Calculated properties

Formula & System & Functional & Remark & net Ni growth per cycle at 300 °C [atoms/nm²] \\
\hline
Ni(CH$_{2}$CHCH$_{2}$)$_{2}$/purge/SiCl$_{4}$/purge/H$_{2}$/purge thermal ALD cycle for Ni$_{2}$Si on δ-Ni$_{2}$Si(100) (Ni-terminated, axes ordered b < a < c) & doses: 10 Pa for 2 s then 100 Pa for 10 s then 100 Pa for 10 s, with 5 s purges & a mean-field microkinetic model on r²SCAN+rVV10//rev-vdW-DF2 (worse than guessing on published processes) & this model missed its lab check; growth from the precursor alone may be false; the precursor already loosens a ligand as it lands; the model has no sink for the precursor's carbon, so any that stays limits growth; unlimited, CVD-like growth from an endless supply of gas, off the film's composition, with solid C favoured & 390 \\